Computed values

Formula	Case	Method	Remark	Result
aqueous oxidation of the Si-Si bond of SiH(OH)-SiH2 in the ring SiH(OH)(SiH2)4 (a cluster model of amorphous silicon) by H2O2	3 extra explicit H2O, [etchant] = 1 M, multistep oxidation pathway	r2SCAN-D4/SMD//B3LYP-D4	this method missed its lab check	relative Gibbs energy of the pre-reactive complex (25 °C, separated reactants as zero) 17.8 kJ/mol; ΔG(separated reactants → TS1) for Si-O formation with 3 H transfers at 25 °C 54.6 kJ/mol; Gibbs free energy of the intermediate (adduct) relative to the separated reactants at 25 °C 54.7 kJ/mol; G_rel of TS2 (Si–O formation + Si–Si scission + O–O scission + H transfer, 25 °C, zero at isolated reactants) 41.6 kJ/mol; Gibbs free energy change from the separated reactants to the product complex at 25 °C -503.1 kJ/mol
(0001)-oriented β-Si3N4 capped with F and NH at respective areal densities of 6.0 and 6.0 per nm²	etch step (*N)2(*NH)SiF + HCl(g) → (*N)2SiClF···*NH2 (HCl adding across the Si-N back bond (to *NH)), lateral cell size: 1.50 nm²	transition-state theory on r2SCAN+rVV10	this method missed its lab check on barriers	log₁₀[r(1 Torr, 25 °C)/s⁻¹] for reaction from the gas phase (r per free site) -16.5; log₁₀[r(1 Torr, 250 °C)/s⁻¹] for reaction from the gas phase (r per free site) -8.5; log₁₀[r(1 Torr, 600 °C)/s⁻¹] for reaction from the gas phase (r per free site) -4.3; log10 of the rate constant in s⁻¹ for reaction from the adsorbed state at 25 °C -11.4; log10 of the rate constant in s⁻¹ for reaction from the adsorbed state at 250 °C -1.9; log10 of the rate constant in s⁻¹ for reaction from the adsorbed state at 600 °C 3.1
gas-phase dissociative ionization e⁻ + SeMe(iPr) → SeMe + iPr⁺ + 2 e⁻	-	r2SCAN-D4//ωB97X-D3(BJ)	not checked against measurements	thermodynamic threshold (T = 0 K) 9.71 eV
fully OH-functionalized Si(111), one OH per top-layer atom	Hf atom (in Cl3Hf; bonded to 3 Cl, and to 3 O of the surface) of the adsorbed product of the step O-H* + HfCl4 → O-HfCl3* + HCl, coverage = 0.87/nm2	r2SCAN on r2SCAN+rVV10 geometries	an idealized termination; the product may have lower forms	net Bader charge of the hafnium atom in the ground state 2.51 e